Task: estimate the hybrid DFT (HSE06) result for Be on the In site in bixbyite In2O3 (charge +1, spin 1, on the In site with 6 O at a mean 2.19 Å, about C1 symmetry, nucleus: In with 6 O at 2.11 to 2.25 Å, 2.25 Å from the atom with the most spin) (remark: a lower, rearranged state exists; the isotropic part lacks core polarization).
Answer: principal ¹¹⁵In hyperfine value (smallest in size) -29.6 MHz, principal ¹¹⁵In hyperfine value (middle in size) -30.4 MHz and principal ¹¹⁵In hyperfine value (largest in size) -33.4 MHz